First-principles data

AlMe3 adsorbed on GaAs(100)-(2×2), ending in As-S pairs, coverage 0.78 per nm², intact by HSE06-D3//r²SCAN+rVV10 (remark: not checked against measurements; counts from the monomer, though the vapour can be largely dimers; at best metastable, as a reacted form is lower in r2SCAN+rVV10) -> adsorption energy, negative when adsorption is favourable -1.13 eV